Mn diffusion along the Σ27 (115)[1-10] symmetric tilt grain boundary in fcc Cu / DFT-PBEsol (remark: the same calculation in r2SCAN missed its lab check) / energy of substitutional Mn above the most favourable Mn configuration there 0.00 eV / excess energy of the Mn_Cu–V_Cu defect complex over the most favorable Mn state there 0.97 eV / relative energy of the Mn interstitial or interstitialcy, referenced to the most stable Mn state there 1.60 eV
Mn diffusion along the Σ7 (21-30)[0001] symmetric tilt grain boundary in hcp Ru / RPBE (remark: the same calculation in r2SCAN missed its lab check) / energy of substitutional Mn above the most favourable Mn configuration there 0.00 eV / excess energy of the Mn_Ru–V_Ru defect complex over the most favorable Mn state there 1.06 eV / relative energy of the Mn interstitial or interstitialcy, referenced to the most stable Mn state there 0.76 eV